Nb$_2$SiGeSe$_2$ (P$\bar{4}$m2, #115)
functional: PET-OMat-S (machine-learned potential)
remark: doubtful: it includes the strain energy of another functional's geometry
energy of mixing ΔE$_{mix}$ (reference states: NbSiSe and NbGeSe, both in space group P4/nmm): -3.731 meV per atom